Simulation summary

Q: What does DFT-r2SCAN give for Sc5Se6 (C2/m, #12)?
A: The formation energy is -1.9 eV per atom.